formula & symmetry & system & theory & remark & result \\
\hline
ScLuY$_{2}$O$_{6}$ & P-6m2, no. 187 & - & PBEsol & - & bulk modulus 156 GPa \\
GaScP$_{2}$ & R-3m, no. 166 & - & PW91 & - & formation energy -0.63 eV per atom \\
Mn$_{2}$Sr$_{2}$O$_{5}$ & P4/mmm, no. 123 & spin-paired calculation & PBEsol & - & density of states within about 0.2 eV of the Fermi level 0.840 states/eV per atom; energy relative to the ferromagnetic start 872.7 meV per Mn atom \\
ZnAuNiPd & P4$_{2}$/mmc, no. 131 & - & PET-OMat-S (machine-learned potential) & doubtful: the cells may differ in a second way, such as a distortion that only some of them made, so their differences needn't come from the stated change & energy relative to the F-43m order -17.41 meV/atom \\